First-principles data

| compound | space group | observed | theory | result |
|---|---|---|---|---|
| KCuAgBiCl$_6$ | R3 | - | PET-OMAD-S (machine-learned potential) | shear modulus (Hill average) 2.96 GPa; Young's modulus (Hill average) 8.09 GPa; highest zone-centre vibration of the computed cell 265.3 cm⁻¹; Poisson's ratio (Hill average) 0.368; longitudinal speed of sound in a polycrystal 1.953 km/s; transverse speed of sound in a polycrystal 0.894 km/s |
| MoP$_2$ | C2/m | - | MACE-MPA-0 (machine-learned potential) | shear modulus (Hill average) 88.67 GPa; Young's modulus (Hill average) 225.9 GPa; Poisson's ratio (Hill average) 0.274; longitudinal speed of sound in a polycrystal 6.947 km/s; transverse speed of sound in a polycrystal 3.876 km/s; elastic Debye temperature 523.2 K |
| TiNbP$_2$ | P$\bar{3}$m1 | - | MACE-MPA-0 (machine-learned potential) | shear modulus (Hill average) 107.4 GPa; Young's modulus (Hill average) 268.5 GPa; elastic constant C11 256.2 GPa; elastic constant C12 101.5 GPa; elastic constant C13 143.2 GPa; elastic constant C33 364.7 GPa |
| AgCu$_2$Sn | P4mm | - | PET-OMat-S (machine-learned potential) | shear modulus (Hill average) 16.47 GPa; Young's modulus (Hill average) 46.32 GPa; elastic constant C11 106.5 GPa; elastic constant C12 78.40 GPa; elastic constant C13 71.02 GPa; elastic constant C33 94.35 GPa |
| BeZn4SSe4 | R3m | - | MACE-MPA-0 (machine-learned potential) | shear modulus (Hill average) 30.02 GPa; Young's modulus (Hill average) 77.85 GPa; elastic constant C11 110.6 GPa; elastic constant C12 45.26 GPa; elastic constant C13 34.56 GPa; elastic constant C33 124.5 GPa |
| YScRuAg | P4mm | - | PET-MAD-S 1.6 (machine-learned potential) | shear modulus (Hill average) 39.15 GPa; Young's modulus (Hill average) 101.7 GPa; elastic constant C11 177.6 GPa; elastic constant C12 27.40 GPa; elastic constant C13 60.03 GPa; elastic constant C33 113.1 GPa |
| Li$_2$BaO$_2$ | P$\bar{3}$m1 | - | MACE-MPA-0 (machine-learned potential) | shear modulus (Hill average) 28.74 GPa; Young's modulus (Hill average) 74.88 GPa; elastic constant C11 81.64 GPa; elastic constant C12 39.14 GPa; elastic constant C13 47.11 GPa; elastic constant C33 176.4 GPa |
| NbCu$_2$ | I4/mmm | - | SevenNet-0 (machine-learned potential) | shear modulus (Hill average) 27.01 GPa; Young's modulus (Hill average) 75.14 GPa; elastic constant C11 130.1 GPa; elastic constant C12 121.5 GPa; elastic constant C13 93.06 GPa; elastic constant C33 155.4 GPa |
| TiCuAl | Imma | - | EAM (force field) | shear modulus (Hill average) 29.94 GPa; Young's modulus (Hill average) 80.96 GPa; Poisson's ratio (Hill average) 0.352; longitudinal speed of sound in a polycrystal 5.098 km/s; transverse speed of sound in a polycrystal 2.438 km/s; elastic Debye temperature 329.5 K |
| In$_2$TeSe | R3m | - | rev-vdW-DF2 | shear modulus (Hill average) 12.65 GPa; Young's modulus (Hill average) 32.16 GPa; elastic constant C11 54.69 GPa; elastic constant C12 17.24 GPa; elastic constant C13 12.30 GPa; elastic constant C33 29.08 GPa |
| Ba$_2$InSn$_3$ | Cm | - | PET-OMat-S (machine-learned potential) | shear modulus (Hill average) 14.63 GPa; Young's modulus (Hill average) 37.72 GPa; Poisson's ratio (Hill average) 0.289; longitudinal speed of sound in a polycrystal 2.878 km/s; transverse speed of sound in a polycrystal 1.567 km/s; elastic Debye temperature 159.6 K |
| Ga$_6$As$_5$Sb | Pmm2 | - | GGA-PBEsol | shear modulus (Hill average) 39.76 GPa; Young's modulus (Hill average) 98.80 GPa; Poisson's ratio (Hill average) 0.243; Vickers hardness (empirical estimate) 6.003 GPa; longitudinal speed of sound in a polycrystal 4.669 km/s; transverse speed of sound in a polycrystal 2.722 km/s |
| SrPdAuAg | I$\bar{4}$m2 | - | PET-MAD-S 1.6 (machine-learned potential) | shear modulus (Hill average) 11.49 GPa; Young's modulus (Hill average) 32.70 GPa; elastic constant C11 79.04 GPa; elastic constant C12 62.09 GPa; elastic constant C13 68.25 GPa; elastic constant C33 93.70 GPa |
| ZrAuGa | F$\bar{4}$3m | - | GGA-PBEsol | shear modulus (Hill average) 52.65 GPa; Young's modulus (Hill average) 139.2 GPa; elastic constant C11 180.2 GPa; elastic constant C12 105.6 GPa; elastic constant C44 66.32 GPa |
| Ta2HfNbC2 | P-1 | - | r²SCAN | shear modulus (Hill average) 105.7 GPa; Young's modulus (Hill average) 273.5 GPa; energy of mixing from TaNbC and TaHfC in the C2/m structure -3.309 meV/atom; Poisson's ratio (Hill average) 0.294; longitudinal speed of sound in a polycrystal 5.364 km/s; transverse speed of sound in a polycrystal 2.895 km/s |
| LiInS2 | Pmn21 | - | GGA-PBEsol | shear modulus (Hill average) 14.43 GPa; Young's modulus (Hill average) 38.07 GPa; Poisson's ratio (Hill average) 0.319; longitudinal speed of sound in a polycrystal 3.981 km/s; transverse speed of sound in a polycrystal 2.052 km/s |
| BaCl2N6Sr | Pm, No. 6 | - | B3LYP+SOC | shear modulus (Hill average) 17.88 GPa; Young's modulus (Hill average) 45.97 GPa; highest zone-centre vibration of the computed cell 2148 cm⁻¹; energy of mixing from BaN3Cl and SrN3Cl in the P21/m structure 5.925 meV/atom; Poisson's ratio (Hill average) 0.285; longitudinal speed of sound in a polycrystal 4.258 km/s |
| Mo$_2$RhNi | P4/mmm | - | PET-OMAD-S (machine-learned potential) | shear modulus (Hill average) 117.9 GPa; Young's modulus (Hill average) 305.3 GPa; elastic constant C11 335.4 GPa; elastic constant C12 232.6 GPa; elastic constant C13 175.3 GPa; elastic constant C33 394.9 GPa |
| Ga7N3Sb4 | R3 | - | PET-OMat-S (machine-learned potential) | shear modulus (Hill average) 38.72 GPa; Young's modulus (Hill average) 98.16 GPa; elastic constant C11 132.1 GPa; elastic constant C12 37.48 GPa; elastic constant C13 38.13 GPa; elastic constant C33 141.8 GPa |
| Ga$_2$AlN$_2$As | P3m1 | - | MACE-MPA-0 (machine-learned potential) | shear modulus (Hill average) 44.58 GPa; Young's modulus (Hill average) 117.5 GPa; elastic constant C11 161.4 GPa; elastic constant C12 68.24 GPa; elastic constant C13 76.54 GPa; elastic constant C33 217.9 GPa |
| ScTiNi$_2$ | P4/mmm | - | PET-OMat-S (machine-learned potential) | shear modulus (Hill average) 42.04 GPa; Young's modulus (Hill average) 113.1 GPa; elastic constant C11 170.0 GPa; elastic constant C12 100.7 GPa; elastic constant C13 95.82 GPa; elastic constant C33 175.7 GPa |
| Ba$_2$SrCl$_6$ | P$\bar{6}$2m | - | PET-OMAD-S+D3(BJ) (machine-learned potential) | shear modulus (Hill average) 19.73 GPa; Young's modulus (Hill average) 51.36 GPa; elastic constant C11 70.43 GPa; elastic constant C12 34.92 GPa; elastic constant C13 29.53 GPa; elastic constant C33 61.62 GPa |
| PbTiO$_3$ | P2$_1$/m | PbTiO3 (P4mm): Young's modulus 81 GPa (298 K); PbTiO3 (perovskite, P4mm): Poisson's ratio 0.2 (ceramic, approximate) | r²SCAN | shear modulus (Hill average) 35.05 GPa; Young's modulus (Hill average) 86.39 GPa; Poisson's ratio (Hill average) 0.232; longitudinal speed of sound in a polycrystal 3.912 km/s; transverse speed of sound in a polycrystal 2.310 km/s |
| ZrMoSe$_4$ | P$\bar{6}$m2 | - | rVV10 | shear modulus (Hill average) 18.25 GPa; Young's modulus (Hill average) 47.89 GPa; elastic constant C11 120.2 GPa; elastic constant C12 48.42 GPa; elastic constant C13 12.46 GPa; elastic constant C33 48.45 GPa |